DFT results

compound  space group  system  functional  result
Al4Cu3O8  P21/c  -  r2SCAN+U  density 4.83 g/cm³; energy above competing phases 43 meV/atom
Mo15N16  Cm  (010) surface  DFT-r2SCAN  surface energy 2.36 J/m2